When GaAlAsSb in R3m (-1% biaxial strain in the (0001) plane) is calculated with PET-OMat-S (machine-learned potential), the volume is 26.7 Å³/atom.
When CaGaAl2As in P3m1 (-2% uniaxial strain along [0001]) is calculated with PET-OMAD-S (machine-learned potential), the volume is 21.1 Å³/atom.